| formula | case | theory | remark | reaction energy with each species adsorbed separately [eV] |
|---|---|---|---|---|
| reaction MoH2(EtCp)2* + O* → MoH2(cyclo[C(CHCH3)CHCHCHCH])(EtCp)* + OH* on Mo(110) | - | r2SCAN+rVV10//rev-vdW-DF2 | this method puts whole depositions too far uphill | 0.27 |
| dissociation of adsorbed RuCl into adsorbed Ru and Cl on Ru(0001) with 11.8 preadsorbed O atoms per nm² | 1.02 nm² cell | rev-vdW-DF2 | this method puts whole depositions too far uphill | 0.54 |